Computed values

monoclinic SnGe₂N₄ [P2₁/m] / DFT-r2SCAN / bulk modulus B_0 171 GPa
cubic CdRbBr₃ [Pm3̄m] / PET-OMat-S (machine-learned potential) / bulk modulus B_0 25 GPa
monoclinic GaAl₃O₆ [Cm] / PET-OMAD-S (machine-learned potential) / bulk modulus B_0 179 GPa
monoclinic V₂Nb₄C₃ [C2/m] / MACE-MPA-0 (machine-learned potential) (remark: doubtful: the cell is unstable against strain in DFT) / bulk modulus B_0 224 GPa